Simulation summary

Pt5AgP in P4/mmm / r2SCAN meta-GGA / magnetic moment 0.00 μB per atom
CaPd6Bi in P4/mmm / r2SCAN meta-GGA / magnetic moment 0.00 μB per atom
Pb<sub>4</sub>Rh<sub>4</sub>Ba<sub>3</sub> in I4/mmm / GGA-PBE / magnetic moment 0.00 μB per atom
Ca(H<sub>2</sub>PO<sub>2</sub>)<sub>2</sub> (calcium phosphinate) in C2/c / r2SCAN meta-GGA / magnetic moment 0.00 μB per atom
layered lithium niobite / r2SCAN meta-GGA / magnetic moment 0.00 μB per atom
yuanjiangite (SnAu) / r2SCAN meta-GGA / magnetic moment 0.00 μB per atom
chalcopyrite CuAlSe2 in I-42d / HSE06+D3 / magnetic moment 0.00 μB per atom
RuLa<sub>2</sub>I<sub>2</sub> in R-3m / optB86b-vdW / magnetic moment 0.00 μB per atom
Ni<sub>4</sub>CsS<sub>4</sub> in Cmmm / GGA-PBE / magnetic moment 0.00 μB per atom
TlAs4O6I in P6/mmm / r2SCAN+rVV10 / magnetic moment 0.00 μB per atom
Zn<sub>2</sub>TlLiS<sub>4</sub> in I-4 / r2SCAN+rVV10 / magnetic moment 0.00 μB per atom
Nb<sub>2</sub>Ti<sub>3</sub>Ge<sub>3</sub> in P3 / r2SCAN meta-GGA (remark: the magnetic order is undecided) / magnetic moment 0.09 μB per atom
LaGeI in R-3m / vdW-DF-cx / magnetic moment 0.00 μB per atom
Cs3TaSe4 in Pnma / r2SCAN+rVV10 / magnetic moment 0.00 μB per atom
K<sub>4</sub>O<sub>5</sub>S in C2 / r2SCAN meta-GGA / magnetic moment 0.00 μB per atom
Dy$_{2}$CoGa$_{8}$ in P4/mmm, no. 123 / r2SCAN meta-GGA (remark: 4f moments left out) / magnetic moment 0.00 μB per atom
PbI2 in P63/mmc / r2SCAN+rVV10 / magnetic moment 0.00 μB per atom
double perovskite neodymium magnesium titanate / r2SCAN meta-GGA (remark: 4f moments left out) / magnetic moment 0.00 μB per atom
NbFeMn<sub>2</sub>O<sub>6</sub> in R3 / r2SCAN+U / magnetic moment 0.00 μB per atom
TcMo<sub>3</sub>C<sub>4</sub> in P-6m2 / r2SCAN meta-GGA / magnetic moment 0.00 μB per atom
CuWTi<sub>4</sub>C<sub>4</sub> in P-6m2 / r2SCAN meta-GGA / magnetic moment 0.00 μB per atom
β-bismuth orthoarsenate / r2SCAN+rVV10 / magnetic moment 0.00 μB per atom
half-Heusler SnAuY / r2SCAN+rVV10 / magnetic moment 0.00 μB per atom
Ir<sub>2</sub>HfLa in Cmcm / r2SCAN+rVV10 / magnetic moment 0.00 μB per atom